First-principles data

crystal & space group & case & method & result \\
\hline
cubic In3GeN & Pm-3m & under 12 GPa & LDA & V/N 17.3 Å³ per atom \\
monoclinic V2ReS6 & Cm & +0.75% axial strain in the [010] direction & LDA & computed bandgap 0.00 eV \\
monoclinic C2H10BN & P21/c & - & rVV10 & effective mass of electrons 1.57 m0 \\
tetragonal RhCuAl3 & I4mm & - & PET-OMat-S (machine-learned potential) & lowest optical-branch frequency at the BZ center (negative for an imaginary mode) 118.5 cm^-1 \\